DFT results

Formula; Symmetry; Case; Functional; Remark; Result
fourth intermediate in the aqueous cleavage of the Si-N bond of Si(CH3)(NH2)2-NHSiH3 (a cluster model of SiCN) by HF2⁻ with NH4⁺; -; "3 further explicit waters, etchant at 1 mol/L, its parts already together, associative path; at this point: adduct"; B3LYP-D4/C-PCM; -; d(Si–N) for the bond to the leaving group 1.975 Å
INT1 for F⁻-mediated W–O bond cleavage in WO₂(OH)–OWO₂OH (WO₃ cluster model) in water; -; "4 further explicit waters, etchant at 1 mol/L, a path on which the metal first binds the new group; at this point: with the bond whole and a new group other than water on the metal"; B3LYP-D4/C-PCM; -; "d(W–O) for the bond to the leaving group 1.928 Å; W–F bond distance (new bond) 2.103 Å; angle between the newly bound group and the leaving group at the reaction center 83 deg"
HfZrO4; Pc; N on O's site next to Ta on Hf's site, polar orthorhombic phase, Hf and Zr in alternate (001) planes, charge +1, spin 1/2, on the O site with 2 Hf and 1 Zr at a mean 2.11 Å, about C1 symmetry, nucleus: Ta with 1 N at 2.00 Å and 6 O at 2.01 to 2.17 Å, part of the defect, 2.0 Å from the atom with the most spin; DD-PBE0 on HSE06 geometries; this charge is never the stable one; net unpaired spin inside the atomic Voronoi polyhedron -0.011 electrons
near-interface H interstitial at Al₂O₃ on Al₀.₂₅Ga₀.₇₅N(0001); -; 4.6 Å into a-Al₂O₃, interface 2 = N-face (0001̄) Al₀.₂₅Ga₀.₇₅N in contact with Al₂O₃, 1 O bonding in the +1 charge state, 1 Al bonding in the -1 charge state, Fermi energy at the Al₀.₂₅Ga₀.₇₅N VBM, H₂ molecules as reference; HSE06; "one site in one model; not checked against measurements"; "formation energy, charge state 0 2.47 eV; formation energy, charge state -1 3.91 eV"
clean Mo(110) surface; -; F atom (bonded to Si, and to Mo of the surface) of intact adsorbed SiF2, θ = 0.89 nm⁻²; r2SCAN+rVV10; -; "length of the F–Si bond 1.68 Å; bond length between adsorbate F and surface Mo 2.40 Å; z coordinate relative to the highest non-hydrogen atom of the slab without adsorbate 2.4 Å"
MgZnO₂; Pmc2₁; Cr dopant on a Zn site (Cr_Zn), alloy with an ordered atomic arrangement; DD-RSH-CAM; this method missed its lab check on levels; PL band width W(300 K) for electron capture by the +2 state 0.94 eV
Ti₃SiC₂; P6₃/mmc; Pt diffusion via vacancies, occupying the Si lattice site, associated with a missing Si atom; RPBE on r2SCAN geometries; "not checked against measurements; activation energies built on it missed their lab check"; "in-plane migration barrier, (001) plane 0.64 eV; energy of the highest solute–vacancy exchange transition state above the lowest-energy solute–vacancy pair 0.14 eV"
Ta_Si substitutional defect at the (131) twin boundary in C54-type TiSi₂; -; one impurity atom per 0.73 nm², a being the shortest cell edge and c the longest; r2SCAN; not checked against measurements; minimum segregation energy over all sites, relative to a substitutional site in bulk TiSi₂ (negative if bound) -1.05 eV
silicon (001) (clean, 2x1 reconstruction); -; "band of the skeletal bend at C bonded to four Si (mixed with the motion of the slab's own bonds; symmetric Si-C stretch of C bonded to four Si; one mode per cell) at the reacting site after the step Si2H6(g) → Si2H5* + H* (at the two atoms of one dimer (bare Si and bare C)), 2.4 nm² supercell"; PBEsol; the product may have lower forms; harmonic vibrational frequency 589 cm^-1
O vacancy in the interfacial region between HfO₂ and the In-terminated InP(001) substrate; -; 1.2 Å into the amorphous HfO2 from interface 1, the upper cation-terminated (001) face of InP against HfO2, at a site bonded to 2 Hf + 1 In; r2SCAN; "one site in one model; a metastable level in HSE06; a nearby site is lower; a lower state of another sort isn't counted; a lower structure may be missing; the same calculation in HSE06 missed its lab check"; energy of the +2/+1 transition level relative to the valence-band edge of InP 0.82 eV
gas-phase ion-pair formation e⁻ + Cr(CO)5(CNMe) → Cr(CO)5⁺ + CNMe⁻ (as loosely held pieces) + e⁻; -; CNMe: methyl isocyanide; B2GP-PLYP-D3(BJ)//ωB97X-D3(BJ); "not checked against measurements; the double hybrid and the other functionals disagree; a ground state's spin is unsure"; thermodynamic energy threshold E_thr at 0 K 11.32 eV
lead-doped 4H-SiC (P6_3mc) with [Pb_C] = 7.6×10²⁰ cm⁻³ (1.56% of that sublattice); -; periodic supercell, dopant charge state q = 0, h site next to 4 Si, undoped r2SCAN cell parameters, site point group 3m, SOC not included; LAK on r2SCAN geometries; "not checked against measurements; another form is close in energy, and other methods may prefer it"; "conduction band velocity renormalization v/v_undoped at the nominal Fermi level for one electron per dopant (corrected for Brillouin-zone folding) 0.95; Bloch character of the unfolded conduction band at the filling level for one electron per dopant atom 92 %; Pb character of the conduction band at the Fermi level corresponding to one electron per dopant 3.0 %; percentage contribution of the replaced atom to the undoped conduction band, at the level it would fill to if each dopant gave one electron 0.3 %"
amorphous In-Ga-O with In:Ga = 2:1; -; "In atom (neighbours O at 1.99, 2.04, 2.08 and 2.14 Å; nearest metal Ga at 3.19 Å; 2.4 Å from the defect) at an O vacancy (charge +2; the missing O was bonded to 2 In and 1 Ga; nearest metals Ga at 2.1 Å, In at 2.3 Å, In at 2.4 Å, In at 3.4 Å and In at 3.6 Å)"; HSE06 on r2SCAN geometries; "such values missed their lab check, which had only other elements; a learned potential made the glass"; "¹¹⁵In NMR quadrupolar coupling parameter C_Q 352 MHz; ηQ 0.72"
bare amorphous Al2O3; -; one impact of a neutral 15 eV Ar atom, incident along the normal, aimed at a point 0.1 Å from the highest Al atom, on a line that passes 0.10 Å from Al 0.5 Å below the top and 1.69 Å from O at the top, slab at 0 K, depths below the host's highest atom, negative above it; r2SCAN molecular dynamics; "one trajectory, not a mean; a learned potential made the glass"; "projectile depth position (t = 1.3 fs) -3.39 Å; projectile depth position (t = 8.9 fs) -2.74 Å; projectile depth position (t = 16.6 fs) -2.09 Å; projectile depth position (t = 24.4 fs) -1.44 Å; projectile depth position (t = 31.7 fs) -0.97 Å; projectile depth position (t = 41 fs) -0.83 Å"
Cu; Fm-3m; cleavage through a sheet of Ge on Cu sites in the (100) plane, 3.92 Ge per nm² or 1 per 4 primitive cells of the plane, neutral cell, cut between atomic planes 1.79 Å apart; RPBE on rescaled r2SCAN geometries; not checked against measurements; "change in work of separation per Ge solute atom vs. the undoped crystal, without surface relaxation -0.54 eV; σ_max of the rigid traction–separation curve (estimated at the r²SCAN peak position) 16.3 GPa; estimated change in peak cohesive stress (σ_max − σ_max,pure)/σ_max,pure at the r2SCAN peak-traction opening -10.8 %"
amorphous In-Ga-Zn oxide (In:Ga:Zn = 1:1:2); -; "In atom (with a share of the trapped electrons; neighbours O at 2.14, 2.16, 2.18 and 2.32 Å; nearest metal Ga at 2.58 Å; 4.2 Å from the defect) at interstitial H (charge -1; as a hydroxyl; nearest metals Zn at 2.5 Å, Ga at 2.5 Å, Zn at 2.6 Å, Ga at 2.7 Å and Zn at 2.8 Å)"; r2SCAN; "a learned potential made the glass; metals trap two of the electrons, and in HSE06 such forms are almost never as stable as charge +1; includes a lasting rearrangement of the glass"; increase in s-electron count within the atomic sphere relative to the same atom without the defect 0.10